Simulation summary

Formula & Space group & Case & Theory & Remark & Result \\
\hline
Ti2NbSi6 & C222 & bismuth on the silicon site (BiSi) (14-fold site), 1 out of 24 & r2SCAN & - & lattice constant a 4.789 Å; lattice constant b 8.263 Å; lattice constant c 6.620 Å; mean distance from the doped site to its 14 nearest neighbours 2.934 Å; change in volume per atom 2.625 % \\
TiAgAl2 & P4mm & neutral silver vacancy (VAg), calculated in a cell of 32 atoms & SG4 & - & density of states within about 0.4 eV of the Fermi level 0.568 states/eV per atom \\
rock-salt manganese mononitride & Fm-3m & hydrogen on the nitrogen site (HN), 1 out of 16 & MACE-MPA-0 (machine-learned potential) & not the ground state & substitution energy 0.07 eV \\
NaBaZrNbO6 & F-43m & neutral native oxygen interstitial (O_{i}), calculated in a cell of 30 atoms & PBEsol & - & net spin moment of the cell 2 μB; largest spin moment on one atom 1.116 μB \\
ordered K1.5Na0.5PO3F & P-3m1 & neutral sodium-on-potassium antisite (NaK) (20-fold site), 28-atom cell, μ_i = μ_i(pure element) & r2SCAN & - & formation energy 0.38 eV \\
W2Mo3 & I4/mmm & (110) surface, 4.4 Å film & r2SCAN+SOC & - & work function 4.54 eV \\
VCo3 & - & (0001) surface slab, ≈14 Å thick, Co → Fe substitution at the outermost Co sites & r2SCAN & doubtful & magnetic moment 0.74 μB/atom \\
RuRhAlSi & F-43m & neutral ruthenium-on-aluminum antisite (RuAl), 32-atom cell, μ_i = μ_i(pure element) & PET-OMat-S (machine-learned potential) & - & formation energy 3.22 eV \\
Cd5HgTe6 & C2 & - & Stillinger-Weber (force field) & - & volume 33.9 Å³/atom \\
RbSiH3 & P21/m & (001) surface, 13.2 Å film & HSE06 & - & surface energy 0.16 J/m2 \\
TaW2S6 & Cm & neutral sulfur vacancy (VS) (site 4 of 6), 27-atom cell, μ_i = μ_i(pure element) & rVV10 & - & formation energy 3.23 eV \\
ordered HfS0.2Se1.6Te0.2 & Cm & - & HSE03 & - & calculated smallest direct gap 1.356 eV \\
ordered Hf0.5Ti0.5S2 & P2_1 & (100) face, 5.8 Å thick film & HSE06 & - & calculated band gap 0.72 eV \\
Nb2Cr3Al & R-3m & cadmium on the aluminum site (CdAl), 1 out of 4 & r2SCAN & - & lattice constant a 4.824 Å; lattice constant c 12.79 Å; mean distance from the doped site to its 12 nearest neighbours 2.738 Å; change in volume per atom 1.414 % \\
Nb2WCrC2 & P4mm & neutral native carbon interstitial (C_{i}), calculated in a cell of 24 atoms & HSE06 & - & density of states within about 0.4 eV of the Fermi level 0.387 states/eV per atom \\
Sc3Ru2Cu & P4/mmm & - & r2SCAN-L & doubtful: it includes the strain energy of another functional's geometry & formation energy -0.52 eV/atom \\
Ti3Pd4 & I4/mmm & (101) face, 9.6 Å thick film & PBEsol & - & work function 4.21 eV \\
TiVO4 & Pmc2_1 & iron on the vanadium site (Fe_{V}), 1 out of 4 & PBEsol+DMFT & - & largest lasting moment of a d shell in the paramagnet 4.618 μB; largest instantaneous moment of a d shell 4.660 μB \\
Zr4CO & Pnc2 & neutral O interstitial, 24-atom cell, from the pure elements & SevenNet-l3i5 (machine-learned potential) & - & formation energy -4.62 eV \\
Mg5In & R32 & (10-10) face, 9.5 Å thick film & HSE06 & doubtful: it includes the strain energy of another functional's geometry & surface energy 0.70 J/m2 \\
BaSrCa2Sb2O & I4mm & (100) face, 4.8 Å thick film & HISS & - & electron affinity 1.49 eV \\
Ca2RhGeSn & C2/m & (010) face, 8.8 Å thick film & HSE06 & - & calculated band gap 0.00 eV \\
Pd7Al3 & C2/m & (110) face, 15.4 Å thick film & PBEsol & - & density of states within about 0.2 eV of the Fermi level 0.353 states/eV per atom \\
Pd6AgBi & P4/mmm & neutral interstitial nitrogen (N_{i}), calculated in a cell of 32 atoms & HSE06 & doubtful: the average over energy may be far from the value at the Fermi level itself, and can even change the other way & density of states within about 0.4 eV of the Fermi level 0.355 states/eV per atom \\
Hf2TiNbN4 & R3m & (11-20) face, 7.8 Å thick film & HISS & - & calculated band gap 0.00 eV \\
H3GaNF3 & C2 & aluminum on the gallium site (AlGa), 1 out of 6 & r2SCAN & doubtful: the cells may differ in a second way, such as a distortion that only some of them made, so their differences needn't come from the stated change & lattice constant a 5.332 Å; lattice constant b 9.880 Å; lattice constant c 5.321 Å; change in volume per atom -2.481 % \\
LaY2In & I-4m2 & (100) surface, 7.1 Å film & PBEsol & - & density of states within about 0.2 eV of the Fermi level 1.621 states/eV per atom \\
Sc3Ru3BP2 & P-62m & (10-10) face, 5.6 Å thick film & r2SCAN & - & work function 3.58 eV \\
YCu2Sb2S2O4 & I4/mmm & - & r2SCAN+D3(BJ)-ATM+SOC & - & density of states within about 0.4 eV of the Fermi level 0.286 states/eV per atom \\
In3GaAl2Te6 & Cm & - & HSE06+D3 & - & mean distance from Ga to its 4 nearest neighbours 2.683 Å; mean distance from In to its 4 nearest neighbours 2.799 Å \\
Ti3Nb2Al2 & R-3m & (0001) face, 20.0 Å thick film & GAM & - & surface energy 3.04 J/m2 \\
Ti3AuAl2 & Cmmm & (100) face, 7.8 Å thick film & HSE06 & - & calculated band gap 0.00 eV \\